First-principles data

We ran mBEEF on an ordered Rb<sub>0.5</sub>K<sub>2.5</sub>As(11-20) slab in #156 (film thickness 14.4 Å) and found that its electron affinity is 2.16 eV.
When a (100)-oriented film of Pb<sub>2</sub>SnS<sub>3</sub> (lead tin sulfide) (film thickness ~8 Å, {110}-oriented with respect to the parent cubic axes) is calculated with rVV10, the electron affinity is 3.57 eV.
We ran HLE16 on a (0 1 0) slab of Cs<sub>2</sub>TlAs (cesium thallium arsenide) in #38 (film thickness 11.2 Å) and found that its electron affinity is 1.40 eV.
When a (11-20) slab of ZnSe (zinc selenide) in #160 (film thickness 4.0 Å) is calculated with r2SCAN meta-GGA, the electron affinity is 3.04 eV. In experiments on ZnSe (F-43m), the electron affinity is 4.09 eV (300 K).
We ran DFT (PBEsol) on a (0 1 0) slab of CaNb<sub>2</sub>O<sub>6</sub> (calcium niobium oxide) in #12 (film thickness 3.8 Å) and found that its electron affinity is 3.87 eV.
We ran HSE06+D3(BJ) on an atomically thin sheet of Bi<sub>5</sub>S<sub>2</sub>SbTe<sub>7</sub> in #8 (1-layer slab) and found that its electron affinity is 4.38 eV.
When a (110)-oriented film of LiCl (lithium chloride) (thickness ≈ 12 Å, Na substituted for the outermost Li) is calculated with HSE06 hybrid DFT, the electron affinity is 1.73 eV.
We ran DFT (PBEsol) on an AsLaS(0 1 0) slab in #62 (film thickness 7.9 Å) and found that its electron affinity is 4.23 eV.
We ran r²SCAN+rVV10 on a (11-20) slab of NaScS<sub>2</sub> (sodium scandium sulfide) in #166 (film thickness 5.6 Å) and found that its electron affinity is 3.30 eV.
When a (0 1 0) slab of CdTe (cadmium telluride) in #61 (film thickness 4.6 Å) is calculated with DFT (PBEsol), the electron affinity is 3.40 eV. As measured, CdTe (cubic, F-43m) has an electron affinity of 4.28 eV.
We ran r2SCAN meta-GGA on a (10-11) slab of Na<sub>2</sub>Li<sub>2</sub>PbSb<sub>2</sub> (sodium lithium lead antimonide) in #166 (film thickness 8.4 Å) and found that its electron affinity is 3.21 eV.
We ran HSE06 hybrid DFT on a (11-20) slab of Sr<sub>2</sub>PtNiO<sub>6</sub> (strontium platinum nickel oxide) in #148 (film thickness 8.3 Å) (remark: doubtful) and found that its electron affinity is 6.02 eV.